First-principles data

Q: What does RPBE give for an As4C16Zr19(0001) slab [#166]?
A: The RPBE ΔE_ads(*O) is 0.81 eV.

Q: What does r2SCAN meta-GGA give for the (011) surface of Li3CuHgZnSnSiS8 [P2]?
A: The specific surface energy is 0.49 J m⁻².

Task: estimate the optB86b-vdW result for FGaO [#59].
Answer: volume per atom 11.1 Å^3/atom

Task: estimate the r²SCAN+rVV10 result for a BaIrSb2(001) slab [#63].
Answer: E_vac − E_F 3.68 eV

Q: What does r2SCAN meta-GGA give for a neutral Se vacancy (VSe) in Ba3SeSi4 [#62] (Se-rich limit)?
A: The formation energy is 4.82 eV.

Q: What does r2SCAN meta-GGA give for AlCuN4Si2 [#7]?
A: The bulk elastic modulus is 228 GPa.

Q: What does r2SCAN meta-GGA give for Ti6Pb2O [P-3m1]?
A: The ρ is 7.97 g/cm^3, the decomposition energy (negative if stable) is -4 meV/atom, the atomisation energy per atom is 4.83 eV per atom and the DOS at the Fermi level is 0.77 per eV per atom.

Q: What does r2SCAN meta-GGA give for CdCu22Eu6 [#225]?
A: The net magnetic moment μ is 1.52 μB per atom.